DFT results

According to PBEsol ΔSCF on r²SCAN geometries, the (Hf_In + Hf_In) complex in monoclinic InGaZnO₄ [P2/m] (Ga and Zn ordered in rows, charge +2, on the In site with 6 O at 2.17 to 2.23 Å, atom: O with 2 Ga at 1.86 to 2.05 Å and 2 Zn at 2.04 Å, 5.0 Å from the defect) (remark: such values missed their lab check) has a core-level O 1s binding-energy shift (relative to the same site in the perfect crystal) of 0.89 eV and a core-level O 1s binding-energy shift (relative to the mean over O's sites in the perfect crystal) of 0.99 eV.